{"compound": "La3Pt7Pd2", "space_group": "No. 166", "method": "r2SCAN", "density [g/cm3]": 14.31, "mean nearest-neighbor separation [Å]": 2.816, "cell length a [Å]": 5.448, "mean distance between the Pt site and its first-shell neighbors [Å]": 2.737}
{"compound": "VPt7", "space_group": "No. 225", "system": "4 GPa", "method": "PBEsol", "V/N [Å^3/atom]": 15}
{"compound": "LaIrCu", "space_group": "No. 74", "method": "HISS+SOC", "computed band gap [eV]": 0.0}
{"compound": "Zn2In2S2Se3", "space_group": "P-3m1", "method": "r2SCAN+D3(BJ)", "formation energy per atom [eV per atom]": -0.7}
{"compound": "L12 yttrium trialuminide", "space_group": "No. 221", "method": "PET-OMAD-S (machine-learned potential)", "remark": "without LO-TO splitting", "highest optical phonon frequency at Γ [1/cm]": 288}
{"compound": "InSiO3", "space_group": "No. 162", "method": "r2SCAN", "m_h* (harmonic average over directions) [mₑ]": 1.025}
{"compound": "Sc2FeGa4Sn2", "space_group": "No. 139", "system": "+0.75% equibiaxial strain in (001)", "method": "r2SCAN", "V/N [Å^3/atom]": 19}
{"compound": "Lu6Te2S", "space_group": "No. 12", "method": "r2SCAN", "mean bond length between the Lu site and its 6 nearest neighbours [Å]": 3.191}
{"compound": "ZrNbSiGe", "space_group": "No. 47", "method": "MACE-MPA-0 (machine-learned potential)", "remark": "without LO-TO splitting", "highest optical phonon frequency at Γ [1/cm]": 269}
{"compound": "Ga3Al2N4Sb", "space_group": "Cm", "method": "r2SCAN", "V/N [Å^3/atom]": 13}
{"compound": "Zn2Sn2As3P", "space_group": "C2", "method": "vdW-DF-cx", "formation energy per atom [eV per atom]": -0.1}
{"compound": "PtPd2Au", "space_group": "No. 123", "method": "PBEsol", "formation energy per atom [eV per atom]": 0.0}